rev-vdW-DF2//r2SCAN+rVV10 gives the reaction O-VO(OiPr)2* + H2O → O-V(OH)2(OiPr)2* (addition across a double bond; following O-H* + VO(OiPr)3 → O-VO(OiPr)2* + iPrOH; the grafted V is bonded to one O of the surface) on hydroxylated α-cristobalite SiO2(101) with 4.9 single silanols per nm² (periodic surface cell, 1.63 nm²) (remark: not checked against measurements) a ΔE_ads before reaction (negative if bound) of -0.68 eV, an E(product) − E(separated reactants) of 0.24 eV and an energy change from the separated reactants to the product, at the best site located of 0.13 eV.